At the HSE06 on r²SCAN geometries level, a Ga atom (bonded to 4 O; 3.53 Å from the defect) at an O vacancy holding one H (charge +1; as H on metal; the missing O was bonded to 3 Ga; nearest metals Ga at 1.8 Å, Ga at 2.3 Å, Ga at 3.1 Å, Zn at 3.1 Å and Ga at 3.5 Å) in gallium zinc oxide (amorphous, 5 Ga per 1 Zn) (remark: such values missed their lab check; a learned potential made the glass) shows a C_Q (e²qQ/h) of ⁷¹Ga of -23.5 MHz.